Calculated properties

Compound	Symmetry	Case	Theory	Remark	Result
Al4GaNP4	No. 44	+2% uniaxial deformation along [001]	LDA	-	directional harmonic mean hole mass ⟨1/m_h*⟩⁻¹ 0.417 m_0
C20F14N4	No. 2	at 3 GPa	PBEsol+D3(BJ)	doubtful	directional harmonic mean hole mass ⟨1/m_h*⟩⁻¹ 8.231 m_0
C22H25Br2NO2S2Si	P-1	-	optB88-vdW	-	directional harmonic mean hole mass ⟨1/m_h*⟩⁻¹ 3.587 m_0
K2HgSiSe4	No. 121	keeping the K2HgGeSe4 lattice	r²SCAN	-	directional harmonic mean hole mass ⟨1/m_h*⟩⁻¹ 1.182 m_0; VRH shear modulus G 11.83 GPa; Hill Young's modulus E_H 30.31 GPa; elastic constant C11 38.43 GPa; elastic constant C12 13.55 GPa
thiourea (CH4N2S)	Pnma	-	vdW-DF	-	directional harmonic mean hole mass ⟨1/m_h*⟩⁻¹ 1.486 m_0
CdPbMg2O4	No. 25	-	MS0	-	directional harmonic mean hole mass ⟨1/m_h*⟩⁻¹ 2.006 m_0; median of the optical transition energies 5.886 eV
Hg2Zn3Se3Te2	No. 8	-	r²SCAN	-	directional harmonic mean hole mass ⟨1/m_h*⟩⁻¹ 0.134 m_0
CsMg3ZnBiAs2	No. 25	-	r²SCAN	-	directional harmonic mean hole mass ⟨1/m_h*⟩⁻¹ 0.315 m_0
CsAsO2	P3121	-	PBEsol	-	directional harmonic mean hole mass ⟨1/m_h*⟩⁻¹ 0.589 m_0
KYIn2Cl6	No. 146	shear strain of +1.5% between the [1-100] and [0001] directions	SCAN	doubtful	directional harmonic mean hole mass ⟨1/m_h*⟩⁻¹ 4.054 m_0
C6H10Cl4N4Pt	No. 2	at 0.5 GPa	optB88-vdW	doubtful	directional harmonic mean hole mass ⟨1/m_h*⟩⁻¹ 5.106 m_0
C7H8Se	P21	-	N12	-	directional harmonic mean hole mass ⟨1/m_h*⟩⁻¹ 3.366 m_0
ordered Ga0.2Al0.8N	No. 87	-3% uniaxial deformation along [100]	mBJ	-	directional harmonic mean hole mass ⟨1/m_h*⟩⁻¹ 0.660 m_0
Ba2SrTi3O9	No. 38	-	r²SCAN	doubtful	directional harmonic mean hole mass ⟨1/m_h*⟩⁻¹ 1.216 m_0
SnSi5C6	No. 146	-3% uniaxial deformation along [0001]	PBEsol	-	directional harmonic mean hole mass ⟨1/m_h*⟩⁻¹ 0.729 m_0; strain energy 15.43 meV atom⁻¹; tension-positive uniaxial stress -14.78 GPa
α-SrSiO3	C2/c	-1.5% biaxial strain in the (010) plane	r²SCAN	doubtful	directional harmonic mean hole mass ⟨1/m_h*⟩⁻¹ 4.721 m_0
KTlGe2H6	No. 6	-	r²SCAN	-	directional harmonic mean hole mass ⟨1/m_h*⟩⁻¹ 1.175 m_0; VRH shear modulus G 5.22 GPa; Hill Young's modulus E_H 13.62 GPa; Poisson's ratio (Hill) 0.305; polycrystalline P-wave velocity 2.204 km/s
Sn3Si3N8	C2	-	MS2	doubtful	directional harmonic mean hole mass ⟨1/m_h*⟩⁻¹ 1.524 m_0
SbAs5S3Se6	No. 8	+3% uniaxial deformation along [100]	r2SCAN+D3(BJ)	-	directional harmonic mean hole mass ⟨1/m_h*⟩⁻¹ 0.383 m_0; strain energy 0.290 meV atom⁻¹; tension-positive uniaxial stress 0.444 GPa
C14H26NiO6	No. 2	-	HISS	doubtful	directional harmonic mean hole mass ⟨1/m_h*⟩⁻¹ 4.236 m_0
Ga4Al4TeSe7	No. 156	-	rev-vdW-DF2	-	directional harmonic mean hole mass ⟨1/m_h*⟩⁻¹ 0.278 m_0
Na2AlGaS4	No. 5	-	PBEsol	doubtful	directional harmonic mean hole mass ⟨1/m_h*⟩⁻¹ 0.829 m_0
MgSb4O8	No. 2	-	r²SCAN	-	directional harmonic mean hole mass ⟨1/m_h*⟩⁻¹ 1.558 m_0; median of the optical transition energies 5.791 eV
LaMnSbO6	No. 149	at 6 GPa	PBEsol	doubtful	directional harmonic mean hole mass ⟨1/m_h*⟩⁻¹ 3.361 m_0